When perovskite HoO3V is calculated with r2SCAN+DMFT at 600 K with no U on the anions, paramagnetic, from the conductivity under 0.5 eV (remark: as a metal, which may be false), the DMFT plasma energy from the partial conductivity sum rule with a cutoff of 0.5 eV is 0.47 eV.
When BFe4Gd (P6/mmm, no. 191) is calculated with r2SCAN+DMFT at 600 K with a fixed double counting, paramagnetic, from the conductivity under 0.5 eV, the DMFT plasma energy from the partial conductivity sum rule with a cutoff of 0.5 eV is 4.33 eV.
We ran r2SCAN+DMFT at 600 K with a fixed double counting, paramagnetic, from the conductivity under 0.5 eV on Co3Mn5 (Cmmm, no. 65) and found that its DMFT plasma energy from the partial conductivity sum rule with a cutoff of 0.5 eV is 4.58 eV.
We ran r2SCAN+DMFT at 600 K with a fixed double counting, paramagnetic, from the conductivity under 0.5 eV on Co5Ni (P-62m, no. 189) and found that its DMFT plasma energy from the partial conductivity sum rule with a cutoff of 0.5 eV is 6.17 eV.
When Fe7Mn6 (C2/m, no. 12) (double counting: fixed, bands: r2scan, kelvin: 600, wavelength: 5000) is calculated with r2SCAN+DMFT at 600 K with a fixed double counting, paramagnetic, from the conductivity under 0.5 eV, the DMFT plasma energy from the partial conductivity sum rule with a cutoff of 0.5 eV is 4.92 eV.
When Ba3Ru2TaO9 (P63/mmc) is calculated with r2SCAN+DMFT at 600 K with no U on the anions, paramagnetic, from the conductivity under 0.5 eV, the DMFT plasma energy from the partial conductivity sum rule with a cutoff of 0.5 eV is 1.53 eV.
When Mn5Ga3 (Cmmm) is calculated with r2SCAN+DMFT at 600 K with a fixed double counting, paramagnetic, from the conductivity under 0.5 eV, the DMFT plasma energy from the partial conductivity sum rule with a cutoff of 0.5 eV is 3.49 eV.
When MgNi4O6 (Cmcm, no. 63) is calculated with r2SCAN+DMFT at 600 K with no U on the anions, paramagnetic, from the conductivity under 0.5 eV, the DMFT plasma energy from the partial conductivity sum rule with a cutoff of 0.5 eV is 2.43 eV.
We ran r2SCAN+DMFT at 600 K with a fixed double counting, paramagnetic, from the conductivity under 0.5 eV on Mn6Si2B (P-62m) and found that its DMFT plasma energy from the partial conductivity sum rule with a cutoff of 0.5 eV is 3.81 eV.
When GeNTi2 (P6_3/mmc, no. 194) (double counting: following, bands: r2scan, kelvin: 600, wavelength: 5000) is calculated with r2SCAN+DMFT at 600 K with no U on the anions, paramagnetic, from the conductivity under 0.5 eV, the DMFT plasma energy from the partial conductivity sum rule with a cutoff of 0.5 eV is 5.45 eV.
We ran r2SCAN+DMFT at 600 K with no U on the anions and a fixed double counting, paramagnetic, from the conductivity under 0.5 eV on Fe3GeTe2 (P6_3/mmc, no. 194) and found that its DMFT plasma energy from the partial conductivity sum rule with a cutoff of 0.5 eV is 2.94 eV.
When Co3Sn2Ti2 (R3m, no. 160) (j: 0.1, double counting: fixed, bands: r2scan, kelvin: 600, wavelength: 5000) is calculated with r2SCAN+DMFT at 600 K with J = 0.1 eV and a fixed double counting, paramagnetic, from the conductivity under 0.5 eV, the DMFT plasma energy from the partial conductivity sum rule with a cutoff of 0.5 eV is 2.02 eV.
When Fe8Ir (I4/mmm, no. 139) (u: 0.0, j: 0.0, double counting: fixed, kelvin: 600, wavelength: 248) is calculated with r2SCAN+DMFT at 600 K with U = 0 eV, J = 0 eV and a fixed double counting, paramagnetic, from the conductivity under 0.5 eV, the DMFT plasma energy from the partial conductivity sum rule with a cutoff of 0.5 eV is 7.03 eV.
We ran r2SCAN+DMFT at 600 K with no U on the anions, paramagnetic, from the conductivity under 0.5 eV on AlN2Ti (P4/mmm, no. 123) and found that its DMFT plasma energy from the partial conductivity sum rule with a cutoff of 0.5 eV is 5.38 eV.
We ran r2SCAN+DMFT at 600 K with a fixed double counting, paramagnetic, from the conductivity under 0.5 eV on DyTcFe (Imma) and found that its DMFT plasma energy from the partial conductivity sum rule with a cutoff of 0.5 eV is 4.77 eV.
When Ir2O6Sr (P-31m, no. 162) is calculated with r2SCAN+DMFT at 600 K with no U on the anions, paramagnetic, from the conductivity under 0.5 eV (remark: as a metal, which may be false), the DMFT plasma energy from the partial conductivity sum rule with a cutoff of 0.5 eV is 2.10 eV.
When Fe3Ni13 (P4/mmm, no. 123) (double counting: fixed, bands: r2scan, kelvin: 600, wavelength: 5000) is calculated with r2SCAN+DMFT at 600 K with a fixed double counting, paramagnetic, from the conductivity under 0.5 eV, the DMFT plasma energy from the partial conductivity sum rule with a cutoff of 0.5 eV is 5.46 eV.
When HfN3Ti2 (P-3m1, no. 164) (double counting: following, bands: r2scan, kelvin: 600, wavelength: 5000) is calculated with r2SCAN+DMFT at 600 K with no U on the anions, paramagnetic, from the conductivity under 0.5 eV, the DMFT plasma energy from the partial conductivity sum rule with a cutoff of 0.5 eV is 7.11 eV.
We ran r2SCAN+DMFT at 600 K with no U on the anions, paramagnetic, from the conductivity under 0.5 eV on MgO4Ti2 (R3m, no. 160) and found that its DMFT plasma energy from the partial conductivity sum rule with a cutoff of 0.5 eV is 2.53 eV.
We ran r2SCAN+DMFT at 600 K with no U on the anions, paramagnetic, from the conductivity under 0.5 eV on O5Ti3 (C2/m, no. 12) and found that its DMFT plasma energy from the partial conductivity sum rule with a cutoff of 0.5 eV is 1.66 eV.
We ran r2SCAN+DMFT at 600 K with a fixed double counting, paramagnetic, from the conductivity under 0.5 eV on L21 AlCo2Ti (double counting: fixed, kelvin: 600, wavelength: 365) and found that its DMFT plasma energy from the partial conductivity sum rule with a cutoff of 0.5 eV is 3.38 eV.
When Al5Mn3 (I4/mmm, no. 139) (double counting: fixed, kelvin: 600, wavelength: 300) is calculated with r2SCAN+DMFT at 600 K with a fixed double counting, paramagnetic, from the conductivity under 0.5 eV, the DMFT plasma energy from the partial conductivity sum rule with a cutoff of 0.5 eV is 3.49 eV.
We ran r2SCAN+DMFT at 600 K with a fixed double counting, paramagnetic, from the conductivity under 0.5 eV on AlFe3 (Fm-3m, no. 225) and found that its DMFT plasma energy from the partial conductivity sum rule with a cutoff of 0.5 eV is 3.26 eV.
When L12 FeNi3 (Pm-3m) (double counting: fixed, bands: pbesol, kelvin: 600, wavelength: 5000) is calculated with PBEsol+DMFT at 600 K with a fixed double counting, paramagnetic, from the conductivity under 0.5 eV, the DMFT plasma energy from the partial conductivity sum rule with a cutoff of 0.5 eV is 5.09 eV.
We ran r2SCAN+DMFT at 600 K with a fixed double counting, paramagnetic, from the conductivity under 0.5 eV on Al4Mn3 (Immm, no. 71) and found that its DMFT plasma energy from the partial conductivity sum rule with a cutoff of 0.5 eV is 3.42 eV.
When N2TaTi (R-3m, no. 166) (double counting: following, bands: r2scan, kelvin: 600, wavelength: 633) is calculated with r2SCAN+DMFT at 600 K with no U on the anions, paramagnetic, from the conductivity under 0.5 eV, the DMFT plasma energy from the partial conductivity sum rule with a cutoff of 0.5 eV is 8.75 eV.
When IrMn2 (Cmcm, no. 63) is calculated with r2SCAN+DMFT at 600 K with a fixed double counting, paramagnetic, from the conductivity under 0.5 eV, the DMFT plasma energy from the partial conductivity sum rule with a cutoff of 0.5 eV is 4.74 eV.
We ran r2SCAN+DMFT at 600 K with a fixed double counting, paramagnetic, from the conductivity under 0.5 eV on Fe4GaMn (P-1, no. 2) and found that its DMFT plasma energy from the partial conductivity sum rule with a cutoff of 0.5 eV is 4.14 eV.
We ran r2SCAN+DMFT at 600 K with a fixed double counting, paramagnetic, from the conductivity under 0.5 eV on Fe2Mn3Si3 (P6_3/mcm, no. 193) and found that its DMFT plasma energy from the partial conductivity sum rule with a cutoff of 0.5 eV is 3.45 eV.
We ran r2SCAN+DMFT at 600 K with a fixed double counting, paramagnetic, from the conductivity under 0.5 eV on Co3Ni (P6_3/mmc, no. 194) and found that its DMFT plasma energy from the partial conductivity sum rule with a cutoff of 0.5 eV is 6.06 eV.
When Ti3N2 (R-3c) is calculated with r2SCAN+DMFT at 600 K with no U on the anions, paramagnetic, from the conductivity under 0.5 eV, the DMFT plasma energy from the partial conductivity sum rule with a cutoff of 0.5 eV is 3.76 eV.